Computed values

With PBEsol, we obtain for LuSn2 (space group Cmcm, No. 63) a cell volume per atom of 24.2 Å³ per atom.
Calculations on K2SBr6 (space group Fm-3m, No. 225) with WC yield a cell volume per atom of 29.4 Å³ per atom.
With PET-OMat-S (machine-learned potential), we obtain for Co5GeSi4 (space group P4/m) a cell volume per atom of 11.2 Å³ per atom.
With PBEsol, we obtain for Mg3V2O8 (space group R-3m) a cell volume per atom of 11.0 Å³ per atom.